{"compound": "Ag3Pd", "system": "(100)-oriented slab, film thickness ~10 Å", "method": "DFT-r2SCAN", "calculated VBM–CBM gap [eV]": 0.00}
{"compound": "TaBaSbO6", "space_group": "P312", "method": "HSE06@PBE", "calculated VBM–CBM gap [eV]": 4.52}
{"compound": "ZnHgSe2", "space_group": "P63mc", "system": "(10-10) surface plane, 3.6 Å thick", "method": "DFT-HSE06", "calculated VBM–CBM gap [eV]": 1.87}
{"compound": "AlGa2PAs2", "space_group": "I-4m2", "system": "(100) surface plane, 4.0 Å thick", "method": "DFT-PBEsol", "calculated VBM–CBM gap [eV]": 1.62}
{"compound": "NiCoGeSi", "system": "(001)-oriented slab, approximately 9 Å thick, indexed in the ordered unit cell, with Pt on the outermost Co sites", "method": "DFT-PBEsol", "calculated VBM–CBM gap [eV]": 0.00}
{"compound": "InGaSeTe", "space_group": "R3m", "system": "sheet, 3 layers", "method": "HSE06@PBE", "calculated VBM–CBM gap [eV]": 0.67}
{"compound": "Cd2SSe", "space_group": "P4/mmm", "system": "(110) surface plane, 5.5 Å thick", "method": "DFT (LDA)", "calculated VBM–CBM gap [eV]": 0.50}
{"compound": "cubic NbSrO3", "method": "r2SCAN+rVV10", "calculated VBM–CBM gap [eV]": 0.00}